Formula  Space group  Case  Functional  Remark  Theoretical electronic band gap [eV]  measured
MoTiN2  P-6  -  hybrid DFT (HSE06)  -  0.0  -
ZnMgSSe  R3m  +1.5% biaxial strain in the (10-10) plane  DFT (r2SCAN)  -  2.1  -
InB4P4Sb  I-4  -  DFT (PBEsol)  -  1.0  -
ScCdNi4  F-43m  on the lattice of ScMnNi4  HSE03  -  0.0  -
TaLuN2O  Fmm2  -  B3PW91  -  2.8  -
AuAg2SbTe4  I-42m  -  HISS  doubtful  0.2  -
ZrTiN2O  Fmm2  -  DFT (PBEsol)  doubtful: it relaxed to a cell whose proportions differ from the given one's by over 8%  0.9  -
WSeTe  C2/m  -3% biaxial strain in the (100) plane  SCAN  -  0.0  -
Y3LuGa2B2  Cm  -  PBEsol+SOC  -  0.0  -
Y2Fe4Si3Ge  Amm2  +2.4% biaxial strain in the (001) plane, other dimensions held  DFT (LDA)  -  0.0  -
InGa3Sb4  P3m1  -  hybrid DFT (HSE06)  -  0.3  Ga0.75In0.25Sb (alloy, F-43m): band gap = 0.5 eV (polycrystal, 300 K, electrical and optical)
Pb3CdS3Se  Pmmm  -  evGW0@r²SCAN  -  0.7  -